PBEsol gives the band of the skeletal bend at CH bonded to two C and Hf (mixed with the bend of CH bonded to two C and Hf; skeletal bend at Hf bonded to 10 C, Cl and O; the higher in wavenumber of 2 such; 4 modes per cell) at the reacting site before the step O-Hf(C5H5)2Cl* + H2O → O-Hf(C5H5)2(OH)* + HCl (earlier: HfCp2Cl2 binds at O-H and loses Cl as HCl) on hydroxylated α-cristobalite SiO₂(101) (single silanols, 4.9 OH/nm²) (lateral cell size 1.6 nm²) (remark: such values missed their lab check in r2SCAN+rVV10) an intensity-weighted average harmonic wavenumber of 828 cm-1.